Computed values

1. gaseous TiCl(NH2), name: amidochlorotitanium: B2GP-PLYP-D3(BJ)//ωB97X-D3(BJ) (remark: not checked against measurements; spin-contaminated) EA (vertical) 0.58 eV, EA_ad 0.67 eV, vertical detachment energy of the anion 0.70 eV
2. α-cristobalite SiO2(101) with 4.9 single silanols per nm², reaction O-Mo(NtBu)2(NMe2)* + H2S → O-Mo(NtBu)2(SH)* + HNMe2 (co-reactant's ligand exchange; following O-H* + Mo(NtBu)2(NMe2)2 → O-Mo(NtBu)2(NMe2)* + HNMe2; the grafted Mo is bonded to one O of the surface), 1.63 nm² cell: transition-state theory on r²SCAN+rVV10 (remark: this method missed its lab check on barriers; the products lie above the transition state) log10 of the rate coefficient in s⁻¹ for the barrier crossing out of an intermediate at 300 °C 6.8, log10 of the rate coefficient in s⁻¹ for the barrier crossing out of an intermediate at 400 °C 7.5